Simulation summary

Tm9Ca4H4O8F15 (space group P63mc, #186) by r²SCAN -> γ_min for Γ-point modes with ω > 50 cm⁻¹ -0.02, mode Grüneisen parameter γi for the highest zone-centre optical mode 1.59, dω/dP of the highest-frequency Γ-point mode 18.18 cm⁻¹ per GPa, highest zone-centre vibrational wavenumber excluding the longitudinal-optical (LO) shift 1432 1/cm, pressure shift rate dν/dP of the highest-wavenumber Raman band 18.35 cm⁻¹ per GPa, bulk modulus K under hydrostatic loading 125 GPa